AuAl (001) (space group P21/m), terminated by a half-occupied layer of Al, with Au beneath and, on the other side, terminated by a half-occupied layer of Al, with Al and Au beneath | r²SCAN | average surface energy 1.22 J/m² | azimuthally averaged mean surface stress (tensile > 0) 1.0 N/m
PdGa5 (space group I4/mcm), (101) surface, ending in Ga over Pd and, on the other side, ending in 3 Ga over Ga | r²SCAN | average surface energy 0.82 J/m² | azimuthally averaged mean surface stress (tensile > 0) 0.6 N/m
Fe2AlGe (001) (space group P4/mmm), AlGe-terminated, with 2 Fe beneath and, on the other side, terminated by 2 Fe, with AlGe beneath | r²SCAN | average surface energy 1.89 J/m² | azimuthally averaged mean surface stress (tensile > 0) 1.7 N/m
NbRhSb (space group F-43m), (100) surface, ending in Rh over NbSb and, on the other side, ending in NbSb over Rh | r²SCAN | average surface energy 1.33 J/m² | azimuthally averaged mean surface stress (tensile > 0) -0.2 N/m
La3Nb8O24 (space group C2/m), (100) surface, ending in half a plane of O over O and, on the other side, ending in half a plane of O over Nb2O2 | r²SCAN | average surface energy 1.04 J/m² | azimuthally averaged mean surface stress (tensile > 0) 0.5 N/m
ScHf3N4 (space group Pm-3m), (100) surface, ending in ScHfN2 over Hf2N2 and, on the other side, ending in Hf2N2 over ScHfN2 | r²SCAN | average surface energy 1.62 J/m² | azimuthally averaged mean surface stress (tensile > 0) 3.7 N/m
hexagonal Laves phase HfFe2 (0001), Hf-terminated, with Fe beneath and, on the other side, terminated by 3 Fe, with Hf beneath | r²SCAN | average surface energy 2.60 J/m² | azimuthally averaged mean surface stress (tensile > 0) 1.3 N/m
CoRh2Se4 (001) (space group C2/m), terminated by a half-occupied layer of Rh, with Se beneath | r²SCAN | average surface energy 0.94 J/m² | azimuthally averaged mean surface stress (tensile > 0) 1.3 N/m
V4Co5Sb5 (312) (space group I-4), V4Co3Sb4-terminated, with CoSb beneath and, on the other side, Co-terminated, with CoSb beneath | r²SCAN | average surface energy 1.92 J/m² | azimuthally averaged mean surface stress (tensile > 0) 1.4 N/m
VIr2Al8 (011) (space group Immm), V-terminated, with Al beneath and, on the other side, Al-terminated, with Al and IrAl beneath | r²SCAN | average surface energy 2.04 J/m² | azimuthally averaged mean surface stress (tensile > 0) 0.3 N/m
YPd3S4 (110) (space group Pm-3n), terminated by a half-occupied layer of Pd, with PdS2 beneath and, on the other side, terminated by a half-occupied layer of Pd, with YS2 beneath | r²SCAN | average surface energy 0.89 J/m² | azimuthally averaged mean surface stress (tensile > 0) 1.1 N/m
La4B2CI5 (001) (space group C2/m), I-terminated, with La beneath and, on the other side, I-terminated, with I beneath | r2SCAN+rVV10 | average surface energy 0.37 J/m² | azimuthally averaged mean surface stress (tensile > 0) -0.1 N/m